DFT results

Crystal; Symmetry; Method; Result; measured
chromium sulfide bromide; I41md; DFT (PBE); "mass per unit volume 4.12 g/cm3; formation energy ΔE_cp relative to the most competing phases 58 meV per atom; atomization energy per atom 3.57 eV atom⁻¹"; CrSBr (Pmmn): density = 4.099 g/cm³ (single crystal, 294 K, X-ray density, single-crystal X-ray diffraction)
Ce3B2N4; Immm; DFT (PBE); "mass per unit volume 7.16 g/cm3; formation energy ΔE_cp relative to the most competing phases -14 meV per atom; atomization energy per atom 6.56 eV atom⁻¹; density of states at the Fermi energy 1.02 per eV per atom"; density = 6.86 g/cm³ (orthorhombic, single crystal, calculated from X-ray cell)
Cs3Er2F9 (cesium erbium fluoride); R3m; r2SCAN meta-GGA; "mass per unit volume 5.13 g/cm3; formation energy ΔE_cp relative to the most competing phases 71 meV per atom"; -
iron tungstate; Pc; r2SCAN+U; "mass per unit volume 6.67 g/cm3; formation energy ΔE_cp relative to the most competing phases 66 meV per atom"; FeWO4 (wolframite, P2/c): density = 7.52 g/cm³ (298 K, X-ray diffraction)
silicon carbide; R-3m; DFT (PBE); "mass per unit volume 3.08 g/cm3; atomization energy per atom 6.24 eV atom⁻¹"; "SiC (4H, P63mc): density = 3.21 g/cm³; SiC (phase not stated): cohesive energy = 6.15 eV per atom"
CrO3Sb; Pnma; r2SCAN+U; mass per unit volume 6.46 g/cm3; -
Mn2CrCl6 (manganese chromium chloride); C2/m; r2SCAN+U; "mass per unit volume 2.87 g/cm3; formation energy ΔE_cp relative to the most competing phases 12 meV per atom"; -
MoSTe; I-4m2; r2SCAN+D4; "mass per unit volume 6.32 g/cm3; formation energy ΔE_cp relative to the most competing phases 48 meV per atom; density of states at the Fermi energy 0.88 per eV per atom"; -
BaMo2N4O3Y2; I4/mmm; r2SCAN+rVV10; "mass per unit volume 6.52 g/cm3; formation energy ΔE_cp relative to the most competing phases 120 meV per atom; atomization energy per atom 6.18 eV atom⁻¹; density of states at the Fermi energy 0.14 per eV per atom"; -
bismuth oxyselenide; I4/mmm; r2SCAN+rVV10; "mass per unit volume 9.55 g/cm3; formation energy ΔE_cp relative to the most competing phases -69 meV per atom; atomization energy per atom 3.78 eV atom⁻¹"; -
NaFe2Cl7 (sodium iron chloride); P21; DFT (PBE); "mass per unit volume 1.76 g/cm3; formation energy ΔE_cp relative to the most competing phases -21 meV per atom; atomization energy per atom 3.13 eV atom⁻¹"; -
BaPd2Pb3; P6/mmm; r2SCAN meta-GGA; "mass per unit volume 9.96 g/cm3; atomization energy per atom 3.52 eV atom⁻¹; density of states at the Fermi energy 0.53 per eV per atom"; -
K2NiVF6; Fm-3m; r2SCAN+U; "mass per unit volume 3.71 g/cm3; formation energy ΔE_cp relative to the most competing phases 45 meV per atom"; -
CsRuCl6 (cesium ruthenium chloride); R-3m; r2SCAN meta-GGA; "mass per unit volume 3.09 g/cm3; formation energy ΔE_cp relative to the most competing phases 2 meV per atom"; -
intermetallic CsKPt; P63/mmc; r2SCAN+rVV10; "mass per unit volume 6.25 g/cm3; atomization energy per atom 2.59 eV atom⁻¹"; -
Ge2MnN4Zn; P21; r2SCAN meta-GGA; "mass per unit volume 5.74 g/cm3; formation energy ΔE_cp relative to the most competing phases 13 meV per atom; atomization energy per atom 4.31 eV atom⁻¹"; -
thallium tetrafluoroaluminate; P4/mmm; r2SCAN+rVV10; "mass per unit volume 6.19 g/cm3; atomization energy per atom 4.89 eV atom⁻¹"; density = 6.09 g/cm³ (tetragonal)
B2HLiO4; P21; r2SCAN meta-GGA; "mass per unit volume 2.72 g/cm3; atomization energy per atom 5.68 eV atom⁻¹"; -
Sr2NiMoO6; I4/m; r2SCAN meta-GGA; "mass per unit volume 5.84 g/cm3; formation energy ΔE_cp relative to the most competing phases -27 meV per atom"; -
BCs2CuSe3; C2/c; DFT (PBE); "mass per unit volume 3.47 g/cm3; formation energy ΔE_cp relative to the most competing phases 52 meV per atom; atomization energy per atom 3.39 eV atom⁻¹"; -
AlSiTe; R-3m; r2SCAN+rVV10; "mass per unit volume 3.73 g/cm3; formation energy ΔE_cp relative to the most competing phases 1 meV per atom; atomization energy per atom 3.98 eV atom⁻¹"; -
Lu2MnFeO6 (lutetium manganese iron oxide); P21/c; r2SCAN+U; "mass per unit volume 8.42 g/cm3; formation energy ΔE_cp relative to the most competing phases 21 meV per atom"; -
Mn2ZnAs2 (manganese zinc arsenide); Cm; r2SCAN+rVV10; "mass per unit volume 5.79 g/cm3; formation energy ΔE_cp relative to the most competing phases 41 meV per atom; atomization energy per atom 3.27 eV atom⁻¹"; -
AsCuFeO5; C2/c; r2SCAN+rVV10; "mass per unit volume 4.88 g/cm3; formation energy ΔE_cp relative to the most competing phases 52 meV per atom; atomization energy per atom 4.59 eV atom⁻¹"; -
V2(BO3)(CO3); P2/c; r2SCAN meta-GGA; "mass per unit volume 3.95 g/cm3; formation energy ΔE_cp relative to the most competing phases 67 meV per atom; atomization energy per atom 6.26 eV atom⁻¹; density of states at the Fermi energy 0.12 per eV per atom"; -
CaMnSi (calcium manganese silicide); P4/nmm; r2SCAN+rVV10; "mass per unit volume 3.32 g/cm3; formation energy ΔE_cp relative to the most competing phases -71 meV per atom; atomization energy per atom 4.03 eV atom⁻¹"; -
IK2O6Sc; Fm-3m; DFT (PBE); "mass per unit volume 4.37 g/cm3; atomization energy per atom 4.19 eV atom⁻¹"; -
NSbTi3; Cmcm; r2SCAN meta-GGA; "mass per unit volume 6.25 g/cm3; formation energy ΔE_cp relative to the most competing phases 12 meV per atom; atomization energy per atom 5.39 eV atom⁻¹; density of states at the Fermi energy 0.76 per eV per atom"; -
LiYMgNiAl2; Cmcm; DFT (PBE); "mass per unit volume 3.39 g/cm3; atomization energy per atom 3.56 eV atom⁻¹; density of states at the Fermi energy 0.60 per eV per atom"; -
CrCs4P2Te; P2/m; r2SCAN+rVV10; "mass per unit volume 3.74 g/cm3; formation energy ΔE_cp relative to the most competing phases 119 meV per atom; atomization energy per atom 2.75 eV atom⁻¹"; -
Mn3Pd2F10; Pbcn; r2SCAN+U; "mass per unit volume 4.74 g/cm3; formation energy ΔE_cp relative to the most competing phases 22 meV per atom"; -
Mn4O6Si; I-4; r2SCAN+U; "mass per unit volume 4.11 g/cm3; formation energy ΔE_cp relative to the most competing phases 73 meV per atom"; -